First-principles data

HSE06-D3(BJ)//r2SCAN+rVV10 with a CCSD(T) cluster correction predicts that the reaction N-H* + SiCl4 → N-SiCl3* + HCl (first ligand exchange) on α-cristobalite SiO2(101) with 4.9 NH2 per nm² (1.63 nm² cell) (remark: not checked against measurements; the surface is metastable, as it has a lower form) has a binding energy of the reactant to the surface (negative if bound) of -0.42 eV, a reaction energy with reactants and products at infinite separation of -0.26 eV, a reaction energy ΔE$_{r}$ before product desorption, referenced to the separated reactants of -0.42 eV and an energy of desorption of the volatile reaction product of 0.15 eV.